DFT results

Task: estimate the PET-OMat-S (machine-learned potential) result for Ti2NbMoAl12 in P4/mmm.
Answer: enthalpy of formation -0.4 eV atom⁻¹

Task: estimate the WC result for NbP in Fm-3m.
Answer: enthalpy of formation -0.7 eV atom⁻¹

Q: What does WC give for NaLiAu2Se2 in P4mm?
A: The enthalpy of formation is -0.5 eV atom⁻¹.

Task: estimate the r2SCAN result for C3Si in R3m.
Answer: enthalpy of formation 0.4 eV atom⁻¹

Task: estimate the r2SCAN result for WPI in P-6m2 (remark: doubtful: it includes the strain energy of another functional's geometry).
Answer: enthalpy of formation 0.4 eV atom⁻¹

Q: What does PBEsol give for RbKAl2Cl8 in Cmmm?
A: The enthalpy of formation is -1.7 eV atom⁻¹.

Task: estimate the PBEsol result for ScTaGa2 in Pmm2.
Answer: enthalpy of formation -0.2 eV atom⁻¹

Task: estimate the PET-OMAD-S+D3(BJ) (machine-learned potential) result for InGaAlP3 in Cc.
Answer: enthalpy of formation -0.3 eV atom⁻¹

Experiment gives BiPO4 (monoclinic, P21/c) a formation enthalpy of -1173 kJ/mol.
Q: What does PBE give for BiPO4 in Cmmm?
A: The enthalpy of formation is -1.3 eV atom⁻¹.

Q: What does PBE+D3(BJ) give for TaMoS3Te in P3m1?
A: The enthalpy of formation is -0.8 eV atom⁻¹.

Task: estimate the PBEsol result for Zn3InGaO6 in R3m.
Answer: enthalpy of formation -1.5 eV atom⁻¹

Q: What does PBE give for SiGeO2S2 in Cmmm?
A: The enthalpy of formation is -0.8 eV atom⁻¹.

Q: What does PBE give for Ba2TiTaO6 in P4/mmm?
A: The enthalpy of formation is -3.2 eV atom⁻¹.

Task: estimate the MACE-MPA-0 (machine-learned potential) result for La2AlTaO7 in Cmmm.
Answer: enthalpy of formation -2.9 eV atom⁻¹

Q: What does PET-MAD-S 1.6 (machine-learned potential) give for InGaP2 in P3m1?
A: The enthalpy of formation is -0.4 eV atom⁻¹.

Q: What does PET-OMAD-S (machine-learned potential) give for Pb2SSe in Amm2 (remark: doubtful: it includes the strain energy of another functional's geometry)?
A: The enthalpy of formation is -0.5 eV atom⁻¹.